Simulation summary

[r2SCAN+rVV10] a-HfO₂ (6.7 OH/nm²), Si atom (bonded to 2 H, and to 2 O and 2 Hf of the surface) of intact adsorbed SiH2, coverage 0.84 per nm² (remark: one small patch, and a learned potential made the glass; at best metastable, as a reacted form is lower; a bond of the surface opens): distance from Si to its nearest bonded H neighbour = 1.48 Å, longest Si–H bond = 1.66 Å, length of the shortest bond from silicon to surface oxygen = 1.75 Å, maximum Si–O bond distance to the substrate = 1.86 Å, length of the shortest bond from silicon to surface hafnium = 2.61 Å, maximum Si–Hf bond distance to the substrate = 2.67 Å